Compound & Case & Method & Newly formed Ge–Cl bond distance in the product state [Å] \\
\hline
slab of Ge(110) whose top-layer atoms are each capped with one H & etch step (*Ge)(*GeH)2Ge• + CCl4(g) → (*Ge)(*GeH)2GeCl + CCl3(g) (the dangling bond taking Cl from CCl4), A$_{cell}$ = 1.36 nm² & r2SCAN+rVV10 & 2.21 \\